Task: estimate the RPBE//r2SCAN+rVV10 result for the etch step (*O)2SiF2 + Cl2(g) → (*O)SiClF2 + *OCl (Cl2 breaking the Si-O back bond; once the site has reacted with 1 HF) on amorphous SiO<sub>2</sub> surface bearing 1.4 free OH groups per square nanometer (Si site with initial bond lengths Si-F 1.58, 1.58 Å and Si-O 1.59, 1.61 Å, breaking the 1.61 Å bond, 1.45 nm² cell) (remark: not checked against measurements; one patch of a glass that a learned potential made; one site of one small amorphous model; other bonds change too; the surface is metastable, as it has a lower form).
Answer: relative energy of the product (separated reactants = 0) 1.00 eV